Formula & Space group & System & Functional & Remark & Result \\
\hline
5-fold site on the ScF$_3$(100) surface & - & reaction Sc* + 3 F* + 2 NH3(g) → Sc vacancy + ScF3(NH3)2(g) at a top Sc atom (originally bonded to 5 F), 1.62 nm² cell & HSE06-D3(BJ)//r2SCAN+rVV10 & not checked against measurements; the vacancy's form may be peculiar to r2SCAN+rVV10 & ΔE$_{rxn}$ per atom removed (overall reaction) 3.33 eV \\
nitrided SiO$_2$/4H-SiC (polar faces) & - & interstitial H (charge -1; 5.3 Å into the amorphous SiO2 from the interface at the Si face (0001) of 4H-SiC; nearest its centre are H at 0.0 Å, Si at 1.5 Å and O at 2.5 Å) in a stack & PBEsol on HSE06 geometries & atoms' shifts narrowly missed their lab check; one small model of the interface; atoms move off their sites & initial-state shift in the 1s binding energy of one oxygen atom caused by the defect centered 2.9 Å away -0.42 eV; initial-state shift in the 2p binding energy of one silicon atom caused by the defect centered 3.0 Å away -0.61 eV; initial-state shift in the 1s binding energy of one oxygen atom caused by the defect centered 3.1 Å away -0.48 eV; initial-state shift in the 2p binding energy of one silicon atom caused by the defect centered 3.5 Å away -0.49 eV; initial-state shift in the 2p binding energy of one silicon atom caused by the defect centered 3.7 Å away -0.49 eV; initial-state shift in the 2p binding energy of one silicon atom caused by the defect centered 3.9 Å away -0.59 eV \\
melt-quenched amorphous InGaZnO$_4$ (quench rate 270 K/ps) & - & Ga atom (bonded to 4 O; 3.07 Å from the defect) at an O vacancy holding two H (charge 0; as two H on metals; the missing O was bonded to 1 In, 1 Ga and 2 Zn; nearest metals Ga at 1.8 Å, Zn at 2.0 Å, In at 2.2 Å, Zn at 2.3 Å and In at 3.6 Å) & r2SCAN & not checked against measurements; a learned potential made the glass; with the core hole its sign may differ & Ga 1s binding energy shift in the initial-state approximation, relative to the Ga mean in the pristine film 0.11 eV; defect-induced initial-state shift in the Ga 1s binding energy of the same atom 0.08 eV \\
the reaction MoCl5(g) + 5 Zn(C2H5)2(g) → Mo(s) + 5 Zn(C2H5)Cl(g) + 5 C2H4(g) + 5/2 H2(g) & - & - & ωB97M-V with measured sublimation enthalpies & this method missed its lab check & enthalpy change of the reaction at 298 K -2.43 eV \\
InP & F-43m & Sn on In's site at the coherent twin boundary on (111), a rotation twin, charge +1, relative to its site in the bulk on the polar fault's lower-energy side & PBEsol on rescaled r2SCAN geometries (VASP) & not checked against measurements; uncertain by about 0.005 eV from the potential step across the fault & segregation energy E$_{seg}$ (negative if favourable) in locally hexagonal stacking, 1.3 Å from the fault centre on the anion-face side 0.014 eV; site energy ΔE in a cubic stacking environment, 2.1 Å from the centre of the planar defect towards the cation-terminated face -0.002 eV \\
YAl$_3$N$_4$ & Cm, no. 8 & point defect Ru$_{\mathrm{Y}}$, an ordered alloy & r2SCAN with HSE06 band edges & less sure for a partly filled d or f shell; a charge may not be stable; an unsure finite-size correction; the carriers may be the host's own; the host's gap may be too narrow & trap level E$_t$ − E$_v$ (2+/3+) 0.28 eV; trap depth E$_c$ − E$_t$ (2+/3+) 3.42 eV \\
amorphous TiO$_2$ with 4.1 OH per 100 Å² of surface & - & reaction O-H* + TiCl4 → O-TiCl3* + HCl at a full inhibitor layer of butanethiol (bound by BuSH + OH* → C4H9S* + H2O; 2.7 per nm²), less one molecule per cell,, 1.46 nm² cell, gas at 10 Pa & transition-state theory on rev-vdW-DF2//r2SCAN+rVV10 & not checked against measurements; a higher saddle may lie on the way; an unconfirmed saddle; one patch of a glass that a learned potential made; with estimated vibrations & log10 of the net rate per site in s⁻¹ at 150 °C, ignoring competing reactions 3.4; log10 of the net rate per site in s⁻¹ at 250 °C, ignoring competing reactions 4.1; log10 of the net rate per site in s⁻¹ at 350 °C, ignoring competing reactions 3.8 \\
cerium-doped HfO$_2$ in the polar Pca2_1 phase, Ce on 6.25% of cation sites & - & clamped to the polar phase's (111) plane at -2% biaxial strain, in its own lowest orientation, one quasi-random Hf30Ce2O64 cell & r2SCAN+rVV10 & - & effective coordination number of cerium 6.7; mean bond length around Ce 2.249 Å; effective coordination number of hafnium 6.8; mean bond length around Hf 2.120 Å; effective coordination number of oxygen 3.4; mean bond length around O 2.124 Å \\
RuAl & Pm$\bar{3}$m, no. 221 & unsupported 0.45-nm-thick nanosheet with (100) faces, made, 3 atomic layers, both faces Al-terminated, 300 K, current along [010] & RPBE on rescaled r2SCAN geometries & not checked against measurements & ballistic conductance per unit width at E − E$_F$ = -0.2 eV 2.76 G₀/nm; ballistic conductance per unit width at E − E$_F$ = -0.1 eV 3.37 G₀/nm; ballistic conductance per unit width at E − E$_F$ = +0.1 eV 3.98 G₀/nm; ballistic conductance per unit width at E − E$_F$ = +0.2 eV 4.41 G₀/nm \\
gas-phase reaction Hf(NHEt)(NMe2)3 → Hf(NH2)(NMe2)3 + C2H4 & - & - & transition-state theory on PBE0-D3(BJ) & not checked against measurements & log10 of the HPL rate constant k∞ in s⁻¹ at 200 °C -16.8; log10 of the HPL rate constant k∞ in s⁻¹ at 300 °C -11.5; log10 of the HPL rate constant k∞ in s⁻¹ at 400 °C -7.8 \\
gaseous Zn(OMe)2 & - & name: dimethoxozinc & ωB97X-D3(BJ) & - & r(Zn-O) (center to ligand) 1.765 Å; ∠O–Zn–O 175 ° \\
monoclinic ZrO$_2$ & - & point defect V$_{\mathrm{O}}$, charge -1, spin 1/2, on the O site with 4 Zr at a mean 2.21 Å, about C1 symmetry, nucleus: Zr with 6 O at 2.07 to 2.26 Å, 3.43 Å from the atom with the most spin & HSE06 & - & ∫(ρ↑ − ρ↓) dV over the atom's Voronoi cell 0.080 electrons; s-orbital spin population in the atom's PAW sphere 0.008 electrons; l = 1 component of the spin population in the atom's PAW sphere 0.002 electrons; d contribution to the site's PAW-sphere spin magnetisation 0.039 electrons \\
SiCl$_2$F(ads) → SiCl$_2$(ads) + F(ads) on hexagonal MoSi$_2$(10$\bar{1}$1) (Si termination) & - & - & RPBE//rev-vdW-DF2 & not checked against measurements & reaction energy with each species adsorbed separately -0.27 eV \\
sinoite (Si$_2$ON$_2$) & - & point defect Re$_{\mathrm{Si}}$, with the pure elements as reservoirs & HSE06 & a hybrid suits this metal reservoir poorly; not checked against measurements & defect formation energy ΔH$_D$,q (q = -2, E$_F$ = E$_V$) 15.81 eV; defect formation energy ΔH$_D$,q (q = -3, E$_F$ = E$_V$) 21.38 eV; defect formation energy ΔH$_D$,q (q = -4, E$_F$ = E$_V$) 27.75 eV \\
aqueous [Si(H3SiO4)(OH)3] & - & tetrahedral, singlet, ligand bound by 1 O, protonated at O ×3; ligand, in any protonation state: silicate & ωB97M-V/SMD//B3LYP-D4 with 12 explicit outer waters & a structure keeps a stray imaginary mode & summed IAO partial charge of the outer waters 0.29 e \\
beta-Ga2O3 & C2/m & Si on Ga's site next to interstitial H, charge 0, on the Ga site with 4 O at 1.84 to 1.87 Å & r2SCAN & - & average Bader charge of 3 O atoms 1.8 Å from the defect center -1.47 e; Q_Ga (Bader, single atom at r = 2.1 Å from the defect centre) 1.89 e; Q_O (Bader, single atom at r = 2.5 Å from the defect centre) -1.44 e; Q_O (Bader, single atom at r = 2.7 Å from the defect centre) -1.29 e; average Bader charge of 2 O atoms 2.8 Å from the defect center -1.30 e; average Bader charge of 2 Ga atoms 2.9 Å from the defect center 2.00 e \\
single Mo adatom on Co(0001) with Sb in a quarter of its top layer & - & - & r2SCAN+rVV10 & not checked against measurements; the adatom is metastable, as it's lower once it enters or rearranges the surface; the added element's arrangement is assumed & hopping diffusion barrier E$_{hop}$ along the lowest-barrier direction 0.603 eV; E$_a$ for exchange with a surface atom 0.718 eV \\
BH$_2$* dissociation to BH* + H* at the (111) surface of iridium & - & - & optB88-vdW//rev-vdW-DF2 & not checked against measurements & reaction energy with each species adsorbed separately -0.52 eV \\
anatase polymorph of TiO$_2$ with 2 Sc and 1 Mo incorporated substitutionally at Ti sites for every 8 formula units & - & lowest arrangement found, stress-free & HSE06 on r2SCAN+rVV10 geometries & the same calculation in r2SCAN+rVV10 missed its lab check; these methods wrongly put other TiO2 phases below rutile & energy with the rutile phase taken as zero -43.5 meV per formula unit \\
CH$_2$C(C)C + O → CHC(C)C + OH reaction with all species adsorbed on Ru(10$\bar{1}$5) & - & - & RPBE//rev-vdW-DF2 & not checked against measurements & reaction energy with each species adsorbed separately 1.03 eV \\
amorphous indium gallium zinc oxide with an atomic ratio of In:Ga:Zn = 3:1:2 & - & H atom (of a hydroxyl; nearest O at 0.967 and 2.27 Å; its O has Zn at 1.99 Å (which has 5 O), In at 2.21 Å (6 O), In at 2.45 Å (6 O)) at interstitial H (charge +1; as a hydroxyl; nearest metals Zn at 2.5 Å, Ga at 2.5 Å, In at 2.6 Å, In at 2.8 Å and In at 2.9 Å) & HSE06 on r2SCAN geometries & such values missed their lab check, which had only other elements; a learned potential made the glass & ²H QCC (C_Q) 0.295 MHz; asymmetry parameter η of the electric field gradient tensor 0.03 \\
zinc-blende SiGe & F-43m & P on Si's site next to interstitial H, an ordered alloy, charge +1, spin 1/2, about C3v symmetry, nucleus: Ge with 1 H at 1.85 Å and 3 Si at 2.36 Å, with the most spin & DD-PBE0 on HSE06 geometries & this charge is never the stable one; the isotropic part lacks core polarization & isotropic component of the germanium-73 hyperfine tensor -27.0 MHz; ⁷³Ge dipolar hyperfine constant T (A∥ = a$_{iso}$ + 2T) -20.6 MHz \\
contact between two (0001) faces of TaSi$_2$ in the C40 structure with 3.4 oxygen atoms per square nanometer in between & - & listed from the bottom up, close-packed rows parallel & r2SCAN & an idealized interface & average Bader charge per O atom in the interlayer -1.67 e; nearest-neighbor O-Si distance (shortest) 1.72 Å; nearest-neighbor O-Ta distance (shortest) 2.08 Å \\
gaseous Mo(NtBu)Cl2 & - & name: (tert-butylimido)dichloromolybdenum & PBE0-D3(BJ)//ωB97X-D3(BJ) & the singlet is spin-contaminated, so the true gap is probably about twice this & ΔE$_{elec}$(singlet − triplet) 0.29 eV \\